Simulation summary

compound; symmetry; theory; remark; formation energy [eV atom⁻¹]; experiment
CaPbHf2O6 (calcium lead hafnium oxide); P4mm; PBE; doubtful: it includes the strain energy of another functional's geometry; -2.90; -
HfZrSnO6; P3m1; vdW-DF-cx; doubtful: it includes the strain energy of another functional's geometry; -2.97; -
SrCo2 intermetallic; Fd-3m; PET-OMat-S (machine-learned potential); -; 0.38; -
MgRuO3 (magnesium ruthenium oxide); R-3; PBE; -; -1.62; -
BP2N; Pmm2; PBE+D3; doubtful: it includes the strain energy of another functional's geometry; 0.26; -
MnAs (manganese monoarsenide); Fm-3m; PET-OMat-S (machine-learned potential); -; -0.11; MnAs (P63/mmc): formation enthalpy = -56.9 kJ/mol, or -0.295 eV/atom (298.15 K)
Al2NP; P-6m2; PBE+D3(BJ); -; 0.04; -
ScB5P6; Amm2; PET-OMAD-S (machine-learned potential); doubtful: it includes the strain energy of another functional's geometry; 0.18; -
Zn2SSe; F-43m; PBEsol; doubtful: it includes the strain energy of another functional's geometry; -0.72; -
Na2ZrWCl6; P-3m1; PBE; -; -1.15; -
Nb2CuAl intermetallic; Pmmm; r²SCAN; -; -0.16; -
InPS4; I-4; AM05; -; -0.35; -
AlSi3 (aluminum silicide); P-6m2; PBE; -; 0.38; -
SbBN2; C2/m; LAK; doubtful: it includes the strain energy of another functional's geometry; -0.10; -
ZrSi2-type hafnium disilicide; -; r2SCAN+SOC; doubtful: it includes the strain energy of another functional's geometry; -0.56; -
PbCl2-type strontium difluoride; -; PBEsol; doubtful: it includes the strain energy of another functional's geometry; -3.91; SrF2 (Fm-3m): formation enthalpy = -1214 kJ/mol (298 K)